{"formula": "ferroelectric LiNbO3", "sg": "R3c", "case": "started as R3c", "xc": "MACE-MPA-0 (machine-learned potential)", "energy per atom referenced to the R-3 structure [meV/atom]": -14.57}
{"formula": "orthorhombic TiFeO3", "sg": "Cmcm, #63", "xc": "DFT-PBE", "remark": "doubtful: it includes the strain energy of another functional's geometry", "energy per atom referenced to the R-3 structure [meV/atom]": 139.3}
{"formula": "cubic Ba2BiTaO6", "sg": "Fm-3m", "xc": "DFT-PBEsol", "energy per atom referenced to the R-3 structure [meV/atom]": 17.46}
{"formula": "orthorhombic VOF", "sg": "Pnma, #62", "xc": "MACE-MPA-0 (machine-learned potential)", "energy per atom referenced to the R-3 structure [meV/atom]": 2.47}
{"formula": "monoclinic MgRuO3", "sg": "C2/c, #15", "xc": "r²SCAN+rVV10", "remark": "doubtful: it includes the strain energy of another functional's geometry", "energy per atom referenced to the R-3 structure [meV/atom]": 84.98}
{"formula": "trigonal S", "sg": "P3_221, #154", "xc": "rev-vdW-DF2", "energy per atom referenced to the R-3 structure [meV/atom]": -14.66}
{"formula": "cubic CdTiO3", "xc": "SevenNet-0 (machine-learned potential)", "energy per atom referenced to the R-3 structure [meV/atom]": 194.9}
{"formula": "YScO3", "sg": "P63/mmc", "xc": "DFT (LDA)", "energy per atom referenced to the R-3 structure [meV/atom]": -18.87}